Relaxed structures from a DFT study of these cases:
- an In vacancy with added 2 H near the interface of amorphous HfO2 on amorphous In2O3
- an In vacancy near the interface of amorphous HfO2 on amorphous In2O3

They can include metastable forms and reference structures, such as a clean host or a free molecule. Learned potentials proposed many of the starting structures, and made any amorphous part.

A periodic cell (H2Hf40In51O158, charge -1), relaxed in r2SCAN:
251
Lattice="11 0 0 0 11 0 0 0 26.2338" pbc="T T T"
O 10.889 9.491 0.017
O 9.528 7.133 0.237
Hf 7.721 8.15 0.192
Hf 5.627 5.457 0.332
O 5.854 9.468 0.255
O 0.017 4.587 0.418
In 1.841 5.708 0.532
O 3.939 6.439 0.526
In 9.849 0.243 0.611
O 1.079 0.819 0.583
O 7.741 0.886 0.744
O 2.736 3.683 0.999
O 2.819 9.653 1.121
In 5.743 0.338 1.396
In 0.782 2.923 1.439
In 4.357 8.277 1.424
O 3.791 1.266 1.6
O 6.547 7.181 1.657
O 8.686 9.332 1.653
O 9.924 1.985 1.884
In 10.732 8.309 1.899
In 7.943 2.854 2.053
O 5.595 4.593 2.118
O 1.515 7.217 2.077
In 2.141 0.13 2.455
O 6.112 2.007 2.649
In 4.198 3.053 2.711
O 1.031 4.728 2.92
O 8.268 4.7 3.056
O 0.226 10.152 3.085
O 5.657 10.126 3.203
O 1.393 1.932 3.297
In 7.516 9.12 3.321
O 4.279 7.458 3.393
In 6.509 5.913 3.472
In 10.172 5.31 3.643
O 9.995 7.427 3.722
In 2.373 6.401 3.785
In 10.306 1.38 3.902
O 8.267 1.944 4.081
O 3.512 4.481 4.194
O 7.15 7.552 4.532
O 2.719 10.511 4.484
In 6.366 0.896 4.561
O 4.366 1.961 4.646
O 10.431 3.374 4.737
In 1.574 3.579 4.69
In 4.271 8.99 4.862
O 7.941 10.378 4.917
In 0.841 9.562 5.063
O 2.274 7.998 5.283
O 6.443 4.962 5.425
In 8.331 3.531 5.513
O 1.258 5.558 5.578
O 10.748 0.433 5.686
O 9.262 5.455 5.706
In 8.962 7.483 5.662
In 4.827 3.663 5.823
In 3.237 0.822 6.119
O 5.142 10.629 6.13
O 6.712 2.336 6.208
O 1.862 2.512 6.445
O 10.393 8.838 6.465
In 9.034 10.512 6.645
O 4.657 7.848 6.65
In 2.646 6.666 6.995
In 10.761 4.909 7.093
O 4.206 5.133 7.244
In 6.051 6.267 7.181
O 7.612 7.832 7.223
O 9.64 3.04 7.394
In 0.369 1.53 7.541
O 4.242 2.27 7.466
O 1.929 10.826 7.549
In 6.036 1.295 7.86
In 5.794 9.249 7.874
O 7.454 10.713 8.046
O 1.611 4.973 8.134
O 10.177 0.026 8.38
O 10.112 6.452 8.371
In 2.993 3.539 8.546
O 7.3 5.087 8.604
O 1.728 7.625 8.577
In 0.374 9.167 8.595
O 4.771 10.844 8.972
In 8.283 7.122 9.151
O 5.978 7.581 9.151
In 8.713 3.415 9.329
O 1.567 2.068 9.351
In 2.72 0.232 9.55
O 6.646 2.305 9.591
In 0.761 5.988 9.76
O 9.579 8.826 9.756
O 10.533 4.224 9.851
In 8.686 10.765 9.982
O 4.054 4.125 10.197
In 6.048 4.412 10.197
O 1.391 9.901 10.383
O 9.346 1.733 10.589
In 5.673 0.691 10.835
O 6.815 9.938 10.821
In 0.414 2.817 11.087
O 7.939 7.25 11.247
In 5.72 7.956 11.218
O 3.698 0.984 11.271
O 7.86 4.181 11.264
O 3.579 7.43 11.278
O 1.669 4.743 11.501
O 0.44 7.113 11.457
O 5.751 5.838 11.745
In 9.696 8.244 11.889
In 1.939 8.57 11.889
In 3.651 5.415 11.951
O 9.065 10.317 12.146
In 8.32 2.495 12.402
O 6.712 1.155 12.53
H 9.826 10.675 12.629
O 1.169 1.743 12.77
O 10.217 3.636 12.776
In 7.689 5.731 12.791
In 3.192 2.146 12.917
In 0.232 5.471 12.999
O 4.44 3.711 13.111
O 5.808 8.741 13.204
O 0.124 9.036 13.326
In 7.238 10.266 13.344
O 9.491 6.701 13.428
O 3.094 9.053 13.538
O 9.224 1.591 14.049
O 7.211 3.642 14.108
O 3.947 6.09 14.158
O 1.408 4.101 14.303
Hf 0.082 2.575 14.476
O 3.605 0.995 14.588
O 6.649 6.143 14.564
O 0.804 6.577 14.723
Hf 4.505 8.097 14.725
In 2.157 10.447 14.685
H 10.658 10.946 14.673
Hf 5.364 4.394 14.798
O 8.61 9.21 14.799
Hf 10.457 8.101 15.047
O 0.347 0.468 15.114
O 6.863 0.404 15.181
Hf 2.368 5.54 15.51
Hf 7.946 2.29 15.551
O 9.722 3.668 15.63
O 1.161 8.938 15.744
O 3.546 3.888 15.909
O 6.065 8.461 15.931
O 3.783 9.807 16.061
Hf 4.888 0.642 16.18
O 5.871 2.678 16.191
O 9.233 6.578 16.267
O 3.304 7.223 16.326
Hf 7.154 6.913 16.425
O 0.952 2.322 16.495
Hf 8.069 10.169 16.534
O 9.086 0.941 16.623
O 5.679 5.426 16.688
O 10.078 9.61 16.982
Hf 9.408 4.785 17.236
Hf 0.033 0.763 17.437
O 8.014 3.319 17.421
O 1.671 5.067 17.358
Hf 2.285 8.61 17.351
O 6.2 10.754 17.496
O 3.659 1.212 17.636
Hf 2.534 3.142 17.6
O 7.875 8.437 17.762
O 1.515 10.466 17.93
Hf 6.215 4.045 17.961
O 0.658 7.548 18.124
O 7.623 5.682 18.224
O 4.366 3.501 18.523
O 10.579 4.487 18.792
Hf 9.927 8.666 18.795
O 1.465 1.725 18.949
O 8.427 10.456 18.855
O 10.056 1.598 19.063
Hf 6.545 9.72 19.136
O 3.187 9.079 19.194
Hf 1.188 5.867 19.34
Hf 2.908 0.203 19.365
O 5.837 7.872 19.363
O 2.104 3.933 19.628
O 3.14 6.277 19.571
O 9.068 7.215 19.896
O 4.946 10.772 19.92
Hf 0.221 2.976 20.129
O 6.127 4.492 20.06
Hf 7.152 6.425 20.171
O 10.486 9.929 20.249
Hf 8.918 0.64 20.449
Hf 4.064 3.723 20.491
Hf 4.022 7.692 20.486
O 7.191 1.832 20.607
O 0.516 7.449 20.65
O 3.655 1.756 20.78
O 7.152 10.277 21.089
O 0.272 4.949 21.19
O 1.923 10.788 21.214
O 8.411 5.172 21.294
O 9.565 2.533 21.356
Hf 5.599 0.823 21.53
O 5.486 6.668 21.488
Hf 0.849 9.128 21.718
Hf 7.438 3.523 21.832
Hf 9.896 6.564 21.822
O 1.077 2.506 22.002
O 3.178 4.745 21.988
O 7.802 7.636 21.985
O 2.796 8.096 22.03
O 5.358 2.897 22.147
O 9.321 0.152 22.388
O 10.021 8.553 22.636
O 4.258 10.964 22.742
Hf 2.455 1.089 22.827
Hf 8.046 9.582 22.884
Hf 1.306 4.476 23.018
O 6.462 4.802 23.214
O 0.657 6.493 23.215
Hf 10.226 1.827 23.287
Hf 6.484 6.822 23.348
O 8.191 2.79 23.515
O 6.792 0.339 23.554
Hf 4.439 4.411 23.605
O 6.171 8.848 23.652
O 0.802 0.634 23.825
O 2.997 2.834 23.826
O 1.171 9.068 23.81
O 9.219 6.305 23.883
O 4.556 6.455 23.931
O 10.741 3.696 24.014
Hf 2.639 7.332 23.982
O 2.496 5.249 24.518
Hf 5.04 10.325 24.536
Hf 10.49 7.889 24.667
O 8.606 9.04 24.802
O 3.136 0.431 24.878
O 3.547 8.919 24.903
O 9.367 1.163 25.032
Hf 7.435 1.791 25.106
In 9.411 4.805 25.362
O 6.889 6.574 25.405
O 4.989 3.888 25.5
O 5.487 1.141 25.603
O 1.31 7.415 25.604
Hf 1.807 10.068 25.576
In 3.55 2.244 25.881
O 7.829 3.644 26.205

A periodic cell (H2Hf40In51O158, net moment 1 μB), relaxed in r2SCAN:
251
Lattice="11 0 0 0 11 0 0 0 26.2338" pbc="T T T"
O 10.894 9.494 0.017
Hf 7.724 8.152 0.209
O 5.856 9.476 0.241
Hf 5.576 5.497 0.325
O 9.531 7.146 0.254
O 0.001 4.584 0.423
O 3.894 6.475 0.529
In 9.85 0.242 0.613
O 1.085 0.831 0.569
In 1.813 5.714 0.593
O 7.747 0.877 0.735
O 2.732 3.69 0.993
O 2.815 9.674 1.117
In 5.746 0.351 1.381
In 0.781 2.917 1.425
In 4.354 8.304 1.437
O 3.795 1.278 1.588
O 6.508 7.203 1.648
O 8.685 9.342 1.662
O 9.926 1.984 1.88
In 10.732 8.338 1.913
In 7.949 2.862 2.041
O 5.579 4.621 2.102
O 1.512 7.255 2.102
In 2.144 0.147 2.453
O 6.113 2.026 2.629
In 4.198 3.073 2.699
O 1.034 4.758 2.906
O 8.256 4.711 3.051
O 0.217 10.187 3.095
O 5.655 10.15 3.193
O 1.393 1.949 3.293
In 7.516 9.161 3.335
O 4.269 7.484 3.405
In 6.496 5.935 3.459
In 10.164 5.327 3.616
O 9.999 7.442 3.724
In 2.369 6.435 3.808
In 10.305 1.39 3.903
O 8.268 1.962 4.069
O 3.51 4.503 4.188
In 6.364 0.924 4.548
O 7.151 7.571 4.516
O 2.716 10.536 4.481
O 4.367 1.987 4.635
O 10.433 3.397 4.728
In 1.577 3.598 4.677
In 4.263 9.018 4.866
O 7.934 10.404 4.942
In 0.836 9.6 5.078
O 2.261 8.031 5.309
O 6.429 4.992 5.415
In 8.328 3.561 5.49
O 1.279 5.575 5.587
In 8.961 7.506 5.645
O 10.726 0.457 5.7
O 9.259 5.477 5.689
In 4.817 3.691 5.816
In 3.236 0.854 6.106
O 5.147 10.66 6.119
O 6.714 2.369 6.192
O 1.855 2.542 6.449
O 10.386 8.86 6.474
O 4.647 7.874 6.647
In 9.016 10.53 6.683
In 2.641 6.698 7.018
In 10.772 4.934 7.059
In 6.039 6.29 7.159
O 7.606 7.856 7.201
O 4.194 5.153 7.256
O 9.659 3.077 7.407
In 0.352 1.553 7.538
O 4.242 2.293 7.46
O 1.916 10.846 7.522
In 6.044 1.312 7.829
In 5.804 9.267 7.862
O 7.449 10.729 8.095
O 1.589 4.998 8.162
O 10.169 0.053 8.412
O 10.104 6.445 8.361
In 2.975 3.559 8.531
O 7.295 5.093 8.592
O 1.718 7.652 8.61
In 0.353 9.189 8.573
O 4.757 10.861 8.929
In 8.271 7.123 9.113
O 5.964 7.568 9.114
In 8.717 3.445 9.323
O 1.547 2.093 9.36
In 2.707 0.257 9.501
O 6.642 2.331 9.568
O 9.56 8.817 9.719
In 0.724 6.018 9.776
O 10.494 4.277 9.957
In 8.722 10.76 10.096
O 4.029 4.085 10.219
In 6.021 4.416 10.157
O 1.366 9.948 10.364
O 9.342 1.772 10.607
In 5.676 0.69 10.763
O 6.734 9.889 10.828
In 0.393 2.818 11.114
O 3.7 0.913 11.243
O 7.916 7.24 11.212
In 5.687 7.941 11.172
O 7.825 4.204 11.27
O 3.58 7.408 11.259
O 1.645 4.788 11.534
O 0.424 7.186 11.484
O 5.724 5.834 11.725
In 9.641 8.276 11.848
In 1.989 8.595 11.785
In 3.64 5.396 11.96
O 9.065 10.27 12.205
In 8.276 2.514 12.384
O 6.709 1.137 12.466
In 7.669 5.767 12.73
O 1.223 1.804 12.801
O 10.19 3.604 12.844
In 3.274 2.075 12.871
In 0.207 5.479 12.993
O 4.422 3.71 13.129
O 5.735 8.676 13.197
H 10.632 9.978 13.187
In 7.192 10.184 13.2
O 9.487 6.731 13.421
O 0.125 9.155 13.374
O 2.965 9.06 13.552
H 9.418 0.557 13.767
O 9.264 1.488 13.994
O 7.174 3.423 14.137
O 3.974 6.091 14.189
O 1.348 4.177 14.365
O 3.694 0.946 14.542
Hf 0.164 2.566 14.531
O 6.757 5.961 14.578
O 0.846 6.682 14.669
Hf 4.417 8.108 14.7
In 2.081 10.496 14.69
Hf 5.378 4.314 14.813
O 8.508 9.04 14.776
O 6.891 0.33 15.131
Hf 10.283 7.967 15.127
O 0.486 0.597 15.24
Hf 2.38 5.549 15.525
Hf 7.891 2.202 15.627
O 9.621 3.536 15.611
O 1.044 8.868 15.803
O 3.546 3.884 15.912
O 5.966 8.332 15.926
O 3.693 9.796 16.075
Hf 4.866 0.598 16.176
O 5.863 2.608 16.247
O 9.255 6.472 16.263
O 3.229 7.264 16.313
Hf 7.124 6.843 16.413
Hf 8.059 10.088 16.481
O 9.122 0.818 16.584
O 0.871 2.558 16.616
O 5.67 5.369 16.701
O 10.066 9.323 16.85
Hf 9.396 4.675 17.248
Hf 0.109 0.836 17.353
O 1.732 5.121 17.389
O 6.218 10.688 17.446
O 8.003 3.208 17.485
Hf 2.327 8.61 17.457
O 3.631 1.193 17.605
Hf 2.554 3.18 17.64
O 7.842 8.376 17.72
O 1.468 10.437 17.923
Hf 6.225 4.004 18.001
O 7.648 5.62 18.216
O 0.697 7.555 18.177
O 4.391 3.455 18.559
O 10.597 4.481 18.783
Hf 9.95 8.632 18.822
O 8.491 10.381 18.797
O 10.075 1.596 19.027
O 1.503 1.719 18.951
Hf 6.573 9.691 19.116
O 3.222 9.094 19.226
Hf 2.928 0.215 19.388
Hf 1.202 5.863 19.37
O 5.852 7.861 19.386
O 2.129 3.938 19.642
O 3.147 6.32 19.572
O 9.077 7.204 19.883
O 4.989 10.788 19.886
Hf 0.234 2.96 20.127
O 6.137 4.482 20.074
Hf 7.164 6.406 20.188
O 10.494 9.912 20.264
Hf 8.957 0.611 20.411
Hf 4.091 3.689 20.526
Hf 4.049 7.681 20.541
O 7.22 1.809 20.587
O 0.513 7.442 20.678
O 3.655 1.728 20.795
O 7.196 10.25 21.048
O 0.284 4.933 21.191
O 1.933 10.767 21.208
O 9.589 2.504 21.339
O 8.434 5.148 21.283
Hf 5.644 0.791 21.536
O 5.504 6.646 21.507
Hf 0.855 9.119 21.748
Hf 7.463 3.496 21.824
Hf 9.906 6.546 21.845
O 1.095 2.488 21.993
O 3.204 4.742 21.985
O 7.821 7.606 21.977
O 5.384 2.862 22.139
O 2.797 8.073 22.059
O 9.334 0.137 22.364
O 10.024 8.539 22.652
O 4.269 10.931 22.719
Hf 2.482 1.076 22.821
Hf 8.061 9.568 22.875
Hf 1.323 4.457 23.025
O 6.478 4.781 23.203
O 0.642 6.463 23.234
Hf 10.243 1.797 23.276
Hf 6.528 6.799 23.375
O 6.797 0.323 23.506
O 8.218 2.772 23.503
Hf 4.455 4.409 23.617
O 6.176 8.832 23.622
O 0.822 0.601 23.809
O 3.01 2.829 23.815
O 1.173 9.04 23.831
O 9.194 6.29 23.888
O 10.76 3.666 24.011
O 4.591 6.442 23.973
Hf 2.646 7.314 24.021
O 2.516 5.235 24.508
Hf 5.049 10.306 24.525
Hf 10.488 7.876 24.69
O 8.593 9.023 24.799
O 3.154 0.432 24.862
O 3.548 8.918 24.911
O 9.376 1.123 25.01
Hf 7.452 1.778 25.1
In 9.417 4.772 25.341
O 6.904 6.562 25.423
O 4.995 3.891 25.51
O 5.503 1.133 25.574
O 1.299 7.38 25.619
Hf 1.809 10.086 25.569
In 3.56 2.246 25.875
O 7.862 3.598 26.185

A periodic cell (H2Hf40In51O158, net moment 1 μB), relaxed in r2SCAN:
251
Lattice="11 0 0 0 11 0 0 0 26.2338" pbc="T T T"
O 10.895 9.492 0.016
Hf 7.723 8.15 0.204
O 5.852 9.479 0.242
Hf 5.553 5.498 0.311
O 9.528 7.147 0.257
O 10.991 4.585 0.428
O 3.877 6.48 0.537
In 9.844 0.238 0.608
O 1.083 0.834 0.565
In 1.799 5.72 0.62
O 7.743 0.874 0.734
O 2.729 3.694 0.991
O 2.814 9.68 1.113
In 5.742 0.356 1.377
In 0.78 2.912 1.41
In 4.349 8.31 1.439
O 3.795 1.286 1.586
O 6.503 7.224 1.659
O 8.684 9.344 1.658
O 9.923 1.986 1.867
In 10.726 8.347 1.912
In 7.949 2.868 2.036
O 5.575 4.63 2.094
O 1.51 7.279 2.116
In 2.144 0.154 2.446
O 6.113 2.035 2.625
In 4.194 3.082 2.695
O 1.042 4.784 2.903
O 8.254 4.714 3.064
O 0.218 10.197 3.096
O 5.646 10.157 3.195
O 1.399 1.964 3.285
In 7.497 9.149 3.317
O 4.267 7.493 3.412
In 6.493 5.94 3.455
In 10.165 5.337 3.616
O 9.988 7.449 3.721
In 2.369 6.45 3.819
In 10.31 1.398 3.884
O 8.272 1.965 4.067
O 3.512 4.513 4.19
In 6.37 0.934 4.539
O 7.143 7.574 4.525
O 2.723 10.549 4.476
O 4.375 1.999 4.632
O 10.43 3.408 4.701
In 1.569 3.619 4.675
In 4.272 9.031 4.868
O 7.931 10.402 4.917
In 0.849 9.613 5.075
O 2.274 8.047 5.323
O 6.441 5.002 5.417
In 8.342 3.572 5.484
O 1.278 5.591 5.6
In 8.962 7.519 5.639
O 10.744 0.479 5.686
O 9.275 5.49 5.715
In 4.824 3.707 5.81
In 3.237 0.874 6.096
O 5.149 10.674 6.122
O 6.722 2.381 6.187
O 1.863 2.568 6.444
O 10.394 8.875 6.467
In 9.032 10.55 6.635
O 4.665 7.883 6.657
In 2.655 6.719 7.029
In 10.773 4.978 7.109
In 6.067 6.3 7.161
O 7.626 7.873 7.211
O 4.214 5.17 7.259
O 9.669 3.098 7.402
In 0.362 1.58 7.529
O 4.242 2.309 7.457
O 1.925 10.874 7.52
In 6.04 1.329 7.82
In 5.811 9.28 7.857
O 7.46 10.749 8.054
O 1.614 5.046 8.176
O 10.177 0.064 8.375
O 10.135 6.532 8.398
In 2.991 3.591 8.526
O 7.316 5.125 8.607
O 1.747 7.693 8.626
In 0.349 9.2 8.581
O 4.777 10.874 8.937
In 8.282 7.164 9.147
O 6.011 7.608 9.14
In 8.726 3.457 9.328
O 1.563 2.123 9.351
In 2.717 0.284 9.492
O 6.655 2.335 9.561
In 0.758 6.064 9.805
O 9.568 8.884 9.787
O 10.523 4.303 9.889
In 8.68 10.82 9.976
O 4.048 4.109 10.217
In 6.042 4.431 10.171
O 1.374 9.979 10.366
O 9.344 1.772 10.592
In 5.684 0.712 10.773
O 6.797 9.938 10.833
In 0.425 2.881 11.096
O 3.704 0.915 11.246
O 3.63 7.428 11.237
In 5.737 7.967 11.199
O 7.849 4.21 11.266
O 7.957 7.286 11.267
O 1.657 4.839 11.524
O 0.467 7.243 11.52
O 5.759 5.853 11.735
In 2.063 8.632 11.76
In 9.682 8.32 11.895
In 3.665 5.42 11.963
O 9.005 10.389 12.178
In 8.298 2.526 12.406
O 6.669 1.186 12.497
H 9.529 0.015 12.709
O 1.235 1.848 12.783
O 10.214 3.646 12.782
In 7.696 5.758 12.765
In 3.287 2.074 12.884
In 0.221 5.507 13.018
O 4.417 3.723 13.119
O 5.73 8.732 13.201
In 7.135 10.269 13.296
O 0.024 9.144 13.415
O 9.511 6.746 13.452
O 2.972 9.076 13.553
H 10.824 10.06 13.67
O 9.235 1.556 14.008
O 7.178 3.537 14.118
O 3.951 6.099 14.174
O 1.273 4.22 14.393
Hf 0.079 2.497 14.481
O 3.733 0.955 14.551
O 6.72 6.041 14.575
O 0.853 6.721 14.737
Hf 4.423 8.113 14.719
Hf 5.379 4.341 14.805
O 8.498 9.085 14.779
In 2.163 10.501 14.781
O 6.875 0.356 15.159
O 0.452 0.498 15.168
Hf 10.267 8.007 15.189
Hf 2.387 5.52 15.54
Hf 7.959 2.235 15.554
O 9.661 3.601 15.627
O 1.107 8.79 15.753
O 3.532 3.859 15.894
O 5.976 8.369 15.931
O 3.736 9.785 16.085
Hf 4.906 0.639 16.193
O 5.871 2.63 16.211
O 9.229 6.508 16.287
O 3.278 7.229 16.339
Hf 7.103 6.861 16.428
Hf 8.057 10.119 16.506
O 9.114 0.851 16.598
O 0.895 2.461 16.552
O 5.657 5.372 16.692
O 10.041 9.381 16.876
Hf 0.091 0.783 17.329
Hf 9.387 4.696 17.26
O 1.718 5.087 17.391
O 8.006 3.228 17.459
Hf 2.312 8.551 17.457
O 6.217 10.707 17.474
O 3.645 1.19 17.62
Hf 2.534 3.139 17.627
O 7.821 8.383 17.742
O 1.5 10.411 17.857
Hf 6.22 3.998 17.981
O 7.619 5.626 18.222
O 0.664 7.527 18.172
O 4.375 3.464 18.537
O 10.591 4.449 18.786
Hf 9.912 8.624 18.808
O 8.469 10.381 18.81
O 1.492 1.684 18.931
O 10.082 1.557 19.028
Hf 6.557 9.674 19.125
O 3.189 9.062 19.236
Hf 2.919 0.184 19.373
Hf 1.188 5.834 19.378
O 5.831 7.841 19.391
O 2.115 3.903 19.639
O 3.132 6.294 19.568
O 9.071 7.179 19.884
O 4.965 10.754 19.893
Hf 0.229 2.928 20.12
O 6.13 4.459 20.069
Hf 7.151 6.388 20.189
O 10.492 9.884 20.25
Hf 8.946 0.601 20.411
Hf 4.081 3.672 20.51
Hf 4.035 7.654 20.542
O 7.208 1.79 20.585
O 0.519 7.41 20.688
O 3.652 1.709 20.78
O 7.178 10.233 21.055
O 0.276 4.91 21.192
O 1.924 10.751 21.204
O 9.579 2.49 21.334
O 8.422 5.133 21.287
Hf 5.628 0.775 21.53
O 5.493 6.625 21.517
Hf 0.849 9.097 21.74
Hf 7.451 3.479 21.821
Hf 9.898 6.529 21.843
O 1.085 2.465 21.992
O 3.198 4.725 21.975
O 7.811 7.596 21.975
O 5.373 2.848 22.136
O 2.793 8.051 22.068
O 9.332 0.118 22.36
O 10.019 8.522 22.647
O 4.261 10.917 22.72
Hf 2.475 1.06 22.817
Hf 8.053 9.554 22.873
Hf 1.318 4.442 23.023
O 6.474 4.763 23.208
O 0.625 6.441 23.244
Hf 10.239 1.781 23.271
Hf 6.53 6.781 23.378
O 6.792 0.309 23.509
O 8.216 2.758 23.498
Hf 4.447 4.397 23.606
O 6.176 8.814 23.635
O 0.819 0.584 23.814
O 3 2.817 23.81
O 1.167 9.022 23.83
O 9.173 6.28 23.889
O 10.757 3.647 24.014
O 4.595 6.426 23.991
Hf 2.643 7.299 24.029
O 2.514 5.223 24.498
Hf 5.047 10.296 24.526
Hf 10.484 7.863 24.688
O 8.596 9.017 24.797
O 3.152 0.425 24.861
O 3.543 8.909 24.913
O 9.37 1.108 25.004
Hf 7.447 1.767 25.095
In 9.413 4.756 25.332
O 6.899 6.554 25.434
O 4.984 3.885 25.507
O 5.498 1.13 25.57
O 1.292 7.367 25.623
Hf 1.805 10.081 25.56
In 3.553 2.243 25.87
O 7.862 3.587 26.18

A periodic cell (H2Hf40In51O158, net moment 1 μB), relaxed in r2SCAN:
251
Lattice="11 0 0 0 11 0 0 0 26.2338" pbc="T T T"
O 10.889 9.487 0.014
O 9.53 7.13 0.238
Hf 7.724 8.145 0.2
O 5.857 9.468 0.242
Hf 5.588 5.474 0.326
O 0.011 4.584 0.418
O 3.91 6.459 0.53
In 9.851 0.24 0.609
O 1.083 0.821 0.573
In 1.824 5.713 0.573
O 7.745 0.877 0.738
O 2.738 3.685 0.994
O 2.819 9.661 1.117
In 5.746 0.341 1.385
In 0.786 2.917 1.426
In 4.359 8.292 1.435
O 3.796 1.27 1.591
O 6.526 7.196 1.656
O 8.687 9.33 1.655
O 9.928 1.984 1.874
In 10.731 8.326 1.907
In 7.949 2.856 2.045
O 5.587 4.607 2.107
O 1.512 7.242 2.095
In 2.146 0.138 2.451
O 6.115 2.015 2.635
In 4.199 3.061 2.703
O 1.038 4.749 2.911
O 8.263 4.702 3.058
O 0.223 10.172 3.089
O 5.655 10.133 3.194
O 1.4 1.943 3.291
In 7.512 9.13 3.322
O 4.277 7.467 3.401
In 6.503 5.922 3.465
In 10.17 5.322 3.628
O 9.993 7.437 3.723
In 2.374 6.419 3.798
In 10.314 1.385 3.893
O 8.274 1.948 4.072
O 3.515 4.49 4.193
In 6.37 0.909 4.547
O 7.148 7.558 4.53
O 2.722 10.524 4.481
O 4.374 1.971 4.639
O 10.435 3.387 4.724
In 1.576 3.592 4.683
In 4.272 9.002 4.864
O 7.935 10.386 4.921
In 0.844 9.58 5.066
O 2.276 8.016 5.298
O 6.444 4.974 5.421
In 8.338 3.547 5.494
O 1.273 5.569 5.586
O 10.751 0.453 5.687
O 9.267 5.469 5.703
In 8.962 7.497 5.656
In 4.828 3.677 5.816
In 3.24 0.84 6.108
O 5.148 10.64 6.127
O 6.722 2.352 6.195
O 1.869 2.534 6.447
O 10.393 8.854 6.467
In 9.037 10.533 6.64
O 4.661 7.854 6.654
In 2.655 6.684 7.005
In 10.769 4.939 7.086
In 6.062 6.274 7.168
O 7.612 7.844 7.22
O 4.214 5.141 7.257
O 9.661 3.068 7.404
In 0.371 1.553 7.537
O 4.248 2.28 7.461
O 1.93 10.843 7.54
In 6.044 1.305 7.836
In 5.806 9.257 7.857
O 7.462 10.725 8.057
O 1.612 4.995 8.151
O 10.182 0.046 8.378
O 10.114 6.481 8.372
In 2.997 3.556 8.534
O 7.306 5.106 8.614
O 1.734 7.651 8.588
In 0.363 9.18 8.586
O 4.782 10.851 8.957
In 8.281 7.143 9.156
O 5.996 7.605 9.16
In 8.725 3.444 9.329
O 1.572 2.086 9.363
In 2.72 0.234 9.524
O 6.655 2.317 9.573
In 0.758 6.027 9.761
O 9.571 8.85 9.762
O 10.525 4.274 9.891
In 8.697 10.795 9.976
O 4.049 4.1 10.216
In 6.043 4.417 10.185
O 1.375 9.928 10.382
O 9.355 1.761 10.593
In 5.689 0.702 10.792
O 6.821 9.945 10.862
In 0.433 2.859 11.092
In 5.708 7.966 11.215
O 3.707 0.914 11.265
O 7.848 4.191 11.272
O 7.954 7.265 11.271
O 3.572 7.444 11.292
O 1.666 4.787 11.523
O 0.429 7.157 11.469
O 5.748 5.85 11.737
In 9.688 8.296 11.894
In 1.94 8.604 11.878
In 3.654 5.425 11.951
O 9.046 10.368 12.148
In 8.314 2.501 12.399
O 6.673 1.194 12.518
H 9.801 10.712 12.65
O 1.225 1.869 12.818
O 10.211 3.663 12.784
In 7.691 5.742 12.777
In 3.281 2.086 12.889
In 0.221 5.523 12.977
O 4.419 3.727 13.123
O 5.773 8.741 13.208
In 7.189 10.284 13.296
O 0.052 9.086 13.367
O 9.505 6.712 13.466
O 3.049 9.051 13.56
O 9.24 1.604 14.047
O 7.201 3.604 14.12
O 3.966 6.098 14.188
O 1.257 4.28 14.404
Hf 0.053 2.59 14.469
O 3.64 0.975 14.588
O 6.679 6.111 14.565
H 10.713 10.901 14.621
O 0.887 6.726 14.737
Hf 4.491 8.105 14.722
In 2.174 10.443 14.743
Hf 5.376 4.378 14.798
O 8.517 9.18 14.761
O 0.365 0.443 15.099
Hf 10.324 8.113 15.051
O 6.861 0.4 15.169
Hf 7.945 2.282 15.565
Hf 2.413 5.549 15.561
O 9.688 3.649 15.656
O 1.146 8.801 15.733
O 3.523 3.867 15.89
O 6.037 8.438 15.94
O 3.762 9.8 16.085
Hf 4.896 0.648 16.193
O 5.863 2.666 16.202
O 9.224 6.56 16.272
Hf 7.131 6.893 16.426
O 3.318 7.237 16.367
O 0.949 2.325 16.475
Hf 8.043 10.155 16.509
O 9.102 0.899 16.603
O 5.663 5.407 16.684
O 10.066 9.493 16.869
Hf 9.384 4.768 17.264
Hf 0.042 0.78 17.422
O 8.002 3.284 17.45
O 1.7 5.069 17.387
Hf 2.31 8.569 17.438
O 6.208 10.746 17.491
O 3.66 1.209 17.643
Hf 2.53 3.133 17.616
O 7.852 8.421 17.748
O 1.517 10.445 17.836
Hf 6.208 4.032 17.972
O 7.611 5.667 18.222
O 0.666 7.543 18.166
O 4.356 3.502 18.522
O 10.588 4.47 18.788
Hf 9.902 8.644 18.768
O 8.462 10.424 18.813
O 1.462 1.7 18.93
O 10.059 1.589 19.047
Hf 6.557 9.7 19.13
O 3.173 9.079 19.23
Hf 2.918 0.196 19.374
Hf 1.189 5.849 19.377
O 5.835 7.864 19.375
O 2.107 3.91 19.639
O 3.136 6.296 19.567
O 9.077 7.2 19.879
O 4.955 10.751 19.913
Hf 0.221 2.959 20.137
O 6.123 4.477 20.062
Hf 7.153 6.411 20.186
O 10.501 9.895 20.215
Hf 8.924 0.619 20.432
Hf 4.071 3.696 20.502
Hf 4.035 7.673 20.525
O 7.197 1.809 20.592
O 0.531 7.411 20.691
O 3.655 1.729 20.766
O 7.18 10.255 21.059
O 0.272 4.92 21.195
O 1.918 10.776 21.203
O 9.568 2.507 21.345
O 8.418 5.149 21.28
Hf 5.615 0.796 21.537
O 5.492 6.647 21.501
Hf 0.848 9.111 21.721
Hf 7.444 3.5 21.824
Hf 9.897 6.544 21.835
O 1.079 2.482 21.999
O 3.187 4.733 21.98
O 7.808 7.612 21.973
O 5.362 2.867 22.138
O 2.797 8.076 22.05
O 9.336 0.126 22.364
O 10.021 8.536 22.634
O 4.253 10.938 22.728
Hf 2.46 1.071 22.828
Hf 8.051 9.564 22.878
Hf 1.312 4.453 23.032
O 6.467 4.78 23.202
O 0.634 6.457 23.241
Hf 10.228 1.8 23.282
Hf 6.514 6.797 23.369
O 6.787 0.322 23.513
O 8.199 2.767 23.501
Hf 4.443 4.403 23.607
O 6.172 8.829 23.631
O 0.808 0.608 23.824
O 2.993 2.826 23.818
O 1.169 9.044 23.814
O 9.185 6.291 23.879
O 10.744 3.668 24.015
O 4.579 6.439 23.957
Hf 2.644 7.315 24.006
O 2.509 5.235 24.511
Hf 5.043 10.306 24.527
Hf 10.489 7.874 24.675
O 8.598 9.021 24.794
O 3.143 0.425 24.869
O 3.547 8.912 24.905
O 9.363 1.124 25.012
Hf 7.44 1.781 25.103
In 9.413 4.79 25.353
O 6.894 6.559 25.419
O 4.991 3.882 25.501
O 5.496 1.129 25.581
O 1.306 7.396 25.613
Hf 1.806 10.068 25.57
In 3.554 2.239 25.876
O 7.852 3.609 26.19
